Calculated properties

In7P3As3Sb (Imm2), +2.25% shear strain between [100] and [001] by evGW@r2SCAN → computed band gap 0.60 eV
AuCaAs (P-6m2) by HSE06 → computed band gap 0.00 eV